Al<sub>8</sub>P<sub>2</sub>As<sub>4</sub>BiSb (space group I-42m, tetragonal) by PET-OMat-S (machine-learned potential) -> average volume per atom 24.7 Å³/atom
ordered Ta<sub>0.5</sub>Nb<sub>0.5</sub>W<sub>3</sub> (space group P4/mmm, tetragonal), +3% equibiaxial strain in (001) by PET-MAD-S 1.6 (machine-learned potential) -> average volume per atom 17.0 Å³/atom
ordered Y<sub>2</sub>Ga<sub>0.5</sub>In<sub>0.5</sub>N<sub>3</sub> (space group C2/m, monoclinic) by hybrid DFT (HSE06) -> average volume per atom 13.4 Å³/atom
AuGeSb (space group P213) by BEEF-vdW -> average volume per atom 23.8 Å³/atom